First-principles data

| compound | space group | functional | remark | ΔH_f [eV/atom] |
|---|---|---|---|---|
| tetragonal MoO6W | No. 123 | DFT (PBEsol) | doubtful: it includes the strain energy of another functional's geometry | -2.02 |
| monoclinic Cu2InO4Sc | No. 10 | DFT-LDA | - | -2.01 |
| Ta3Al5 | Pmmm | DFT (PBEsol) | - | -0.22 |
| trigonal AlB2Sb3 | No. 156 | DFT-LDA | - | 0.37 |
| rhombohedral Al2N5Sc2Y | No. 160 | DFT (PBEsol) | - | -1.63 |
| monoclinic CdMgO4Zn2 | No. 6 | MACE-MPA-0 (machine-learned potential) | - | -1.75 |
| monoclinic AlGaLi2O4 | No. 12 | DFT (PBEsol) | - | -2.45 |
| rhombohedral C4NbTaVZr | No. 160 | DFT (PBEsol) | - | -0.66 |